r2SCAN+rVV10 run on clean Ge(001)-2×1, reaction SiCl2(g) → SiCl2* (addition to dangling bonds; the Si atom bridges the two sites) at the two atoms of one dimer (bare Ge and bare Ge), 2.56 nm² cell (remark: not checked against measurements; one of the step's bonds has already formed) finished: adsorption energy before reaction (negative if bound) = -1.42 eV
DFT-r2SCAN run on SiC (F-43m), B on Si's site at the extrinsic stacking fault on (111), charge -1 finished: Bader charge on B at the site closest to the fault plane = 1.75 e, nearest-neighbor distance of B on the site nearest the fault plane = 1.766 angstrom, Bader charge of B far from the fault = 1.74 e, shortest bond length of B in the bulk-like region away from the fault = 1.768 angstrom
DFT-r2SCAN run on Y5Ge3C (P6_3/mcm, no. 193), r2SCAN-relaxed structure finished: ballistic conductance per unit area across the (0001) plane = 0.381 ×10¹⁵ S/m², ballistic conductance per unit area across the (10-10) plane = 0.136 ×10¹⁵ S/m², ballistic conductance per unit area across the (11-20) plane = 0.135 ×10¹⁵ S/m², ballistic conductance per unit area across the (10-11) plane = 0.305 ×10¹⁵ S/m²
harmonic transition-state theory on optB88-vdW//rev-vdW-DF2 run on reaction Ir(CH2CHCH2)(CO)3* + O* → Ir(CH2CHCH)(CO)3* + OH* on the Ir(111) surface (remark: the same calculation in rev-vdW-DF2 missed its lab check on barriers) finished: base-10 logarithm of the per-site reverse rate constant in s⁻¹ at 300 °C and unit coverages = 2.7
r2SCAN+rVV10 run on free-standing rs-MgO(100) (bulk space group Fm-3m, thickness of 7 cation layers), clean surface, 3×3 supercell (remark: this method missed its lab check) finished: Δd_1,2/d_bulk (cation layers counted from the surface, average of both surfaces) = -1.0 %, Δd_2,3/d_bulk (cation layers counted from the surface, average of both surfaces) = 0.3 %, Δd_3,4/d_bulk (cation layers counted from the surface, average of both surfaces) = 0.1 %
DFT-r2SCAN run on InGaZnO4 in a low-density amorphous state at 5.53 g/cm³, In atom (bonded to 5 O; 2.62 Å from the defect) at interstitial H (charge +1; as a hydroxyl; nearest metals In at 2.6 Å, In at 2.6 Å, Ga at 2.8 Å, Zn at 3.1 Å and In at 3.1 Å) (remark: such values missed their lab check, which had only other elements; a learned potential made the glass; includes a lasting rearrangement of the glass) finished: indium-115 quadrupolar coupling C_Q = 286 MHz, ηQ = 0.43
HSE06-D3(BJ)//r2SCAN+rVV10 run on hydroxylated (-111) surface of monoclinic ZrO2, with 4.5 bridging OH groups per nm², reaction Ru(dmbd)(CO)3 → RuC9H10O3* (in which its C bonds to the surface's O; Ru(dmbd)(CO)3 = tricarbonyl(2,3-dimethylbutadiene)ruthenium), supercell area of 1.33 nm² (remark: not checked against measurements) finished: annealed-surface reaction energy, separated reactants to adsorbed products = -1.08 eV
CCSD(T)//PBE0-D3(BJ) run on gas-phase reaction Se(OH) → Se + OH (remark: not checked against measurements) finished: BDE at 298 K = 265.5 kJ mol⁻¹
DD-PBE0 run on N on O's site in amorphous Ga-Zn oxide (Ga:Zn = 5:1), at an O site originally bonded to Ga at 1.81 Å, Ga at 1.84 Å, Zn at 2.08 Å (remark: a learned potential made the glass; not checked against measurements, and a related check on crystals missed; a single hole may be bound too weakly; one site in one model) finished: transition level ε(0/+1) measured down from the CBM = 2.40 eV, transition level ε(-1/0) measured down from the CBM = 2.00 eV, transition level ε(0/+1) measured from the VBM = 2.28 eV, transition level ε(-1/0) measured from the VBM = 2.68 eV
r2SCAN ΔSCF on r2SCAN+rVV10 geometries run on low-cristobalite SiO2 (101) facet terminated by single silanols at 4.9/nm², C atom (in C4H10Ga; bonded to 3 H and C; one of 2 alike) of the adsorbed product of the step O-H* + GaEt3 → O-GaEt2* + C2H6, surface coverage 0.61 nm⁻² (remark: not checked against measurements; the product may have lower forms) finished: C 1s XPS chemical shift vs. C bonded to 3 H and one C in gaseous TEGa = -0.47 eV, initial-state part of the C 1s shift (relative to C bonded to 3 H and C in gaseous GaEt3) = 0.20 eV, final-state (screening) part of the C 1s shift (relative to C bonded to 3 H and C in gaseous GaEt3) = -0.67 eV
a collision-limit estimate on PBE0-D3(BJ) run on gas-phase reaction AuMe(PMe3) → AuMe + PMe3 (remark: not checked against measurements) finished: log10 of the upper limit to the high-pressure-limit rate constant (s⁻¹) at 200 °C = -4.1, log10 of the upper limit to the high-pressure-limit rate constant (s⁻¹) at 300 °C = -0.3, log10 of the upper limit to the high-pressure-limit rate constant (s⁻¹) at 400 °C = 2.3
HISS run on Si•(O₂Si) dangling bond near the Si(110)/SiO2 boundary, 1.4 Å into the amorphous SiO2 from interface 1, total charge 0, reaction: Si• + HCl → Si-Cl + H (remark: one path at one site in one model; not checked against measurements) finished: energy of the initial state with respect to the neutral dangling bond plus free HCl = 0.56 eV, saddle-point energy relative to the neutral dangling bond and HCl at infinite separation = 1.36 eV, EFS − E(DB⁰) − E(HCl, gas) = 0.45 eV, ΔE_rxn (separated reactants → separated products) = 0.35 eV
B3LYP-D4/C-PCM run on second transition state in the aqueous cleavage of the Si-N bond of SiCl(OH)2-NHSiH3 (a cluster model of nitride with leftover Cl) by OH⁻, 3 further explicit waters, etchant at 1 mol/L, associative path; at this point: Si-N breaks and 2 H transfers finished: Si–N distance to the leaving group = 1.935 angstrom, imaginary frequency magnitude = 719 cm⁻¹
PBE0-D3(BJ)/SMD//B3LYP-D4 run on aqueous oxidation of the Si-H bond of Si(OSiH3)3-H (a cluster model of silicon's native oxide) by peracetic acid, microsolvated by 3 additional H2O, c(etchant) = 1 mol/L, oxidation in multiple steps (remark: this method missed its lab check; the change with temperature is unreliable) finished: base-10 logarithm of the per-bond Eyring rate in s⁻¹ at 80 °C and an etchant concentration of 1 mol L⁻¹ = -3.2
DFT-r2SCAN run on Al vacancy on Al-terminated fluorite PtAl2(111), ideal bulk truncation, energetically most favorable termination (remark: not checked against measurements) finished: effective formation energy E_f,eff at T = 300 °C, referenced to the stoichiometric bulk = 1.09 eV
r2SCAN on r2SCAN+rVV10 geometries run on pristine RuAl(110), C atom (bonded to 2 O and C, and to Ru of the surface) of intact adsorbed CF3COOH, surface coverage 1.00 nm⁻² finished: Q_Bader of C (ground state) = 1.00 e, Bader charge of C with the core hole (hole charge included) = 0.06 e, adsorbate's uptake of Bader electrons in response to core ionisation (overstates the charge transfer) = 0.77
rev-vdW-DF2//r2SCAN+rVV10 run on initially clean InP(110) after adsorption of 1.4 F atoms per nm², cell area 1.47 nm² (remark: r2SCAN+rVV10 missed its lab check on level shifts) finished: E_vac(modified) − E_vac(unmodified), each relative to the potential deep in the slab = 0.39 eV
ωB97M-V/SMD//B3LYP-D4 run on the aqueous cleavage of the Ge-Si bond of Ge(SiH3)(OH)2-SiH3 (a cluster model of SiGe) by water (helped by NH3), 3 further explicit waters, etchant at 1 mol/L, associative path (remark: this method missed its lab check; ωB97M-V's barriers for Ge and SiGe are far above those from measured etch rates) finished: gas-phase electronic contribution to the activation free energy at 25 °C = 71.0 kJ mol⁻¹, continuum solvation term of the activation Gibbs energy ΔG‡ at 25 °C = -15.2 kJ mol⁻¹, zero-point vibrational energy (ZPVE) contribution to the Gibbs energy of activation at 25 °C = -2.5 kJ mol⁻¹, thermal enthalpy term in the activation free energy at 25 °C = -2.9 kJ mol⁻¹, ΔG‡ − ΔH‡ at 25 °C (entropic term, −TΔS‡) = 61.0 kJ mol⁻¹
r2SCAN+rVV10 run on β-Si3N4(0001) with 6.0 NH2 and 6.0 NH per nm², etch step (*N)2SnF2 + HCl(g) → (*N)SnClF2 + *NH (HCl breaking the Sn-N back bond; once the site has reacted with 1 HF; Sn in place of the reacting Si atom; the site also has a dative bond to *NH2), 1.50 nm² cell finished: equilibrium length of the product's new Sn-Cl bond = 2.38 angstrom, equilibrium length of the product's new N-H bond = 1.03 angstrom
ωB97M-V//ωB97X-D3(BJ) run on gas-phase dissociation InMe2(vinyl)⁺ → InMe(vinyl)⁺ + CH3 (remark: not checked against measurements) finished: dissociation energy D_0 = 0.49 eV
HSE06 ΔSCF on r2SCAN+rVV10 geometries run on 2×1-reconstructed Si(100) slab with both atoms of every dimer singly Cl-terminated, I atom (in H2ISi; bonded to Si) of reacted SiH2I2 (split into ClH2ISi (with Cl from the slab, with no bond to the surface) and I (on Si)), surface coverage 0.85 nm⁻² (remark: its lab check passed, but had no case like this; other products may be lower) finished: I 3d5/2 binding energy (referenced to the vacuum level of the adsorbate-free surface, calibrated to one measured line) = 625.92 eV
DFT-r2SCAN run on Cu (Fm-3m), Mo-C pair (Mo on Cu's site and interstitial C), 108-site supercell, 1.88 Å apart, sharing 4 host neighbours, C beside 5 Cu finished: nearest C–Cu separation = 1.91 angstrom
TASK run on Ga-site W near the a-Al2O3/a-InGa3Zn2O8 interface, a-InGa3Zn2O8 side of interface 1, d = 6.3 Å (remark: one site in one model; the glass itself may hold the carrier; the same calculation in HSE06 missed its lab check) finished: +2/+1 trap level above the valence band edge of amorphous InGa3Zn2O8 = 2.53 eV
HSE06 on r2SCAN geometries run on non-crystalline In–Ga–Zn oxide with [In]:[Ga]:[Zn] = 4:2:3, O atom (bonded to 2 In, 1 Ga and 1 Zn; 3.67 Å from the defect) at interstitial H (charge -1; as a hydroxyl; nearest metals Zn at 2.5 Å, Zn at 2.5 Å, In at 2.6 Å, In at 2.9 Å and In at 3.0 Å) (remark: such values missed their lab check; a learned potential made the glass; it may ionize in a larger cell; metals trap two of the electrons, and in HSE06 such forms are almost never as stable as charge +1) finished: ¹⁷O quadrupole coupling C_Q (eQV_zz/h) = 2.28 MHz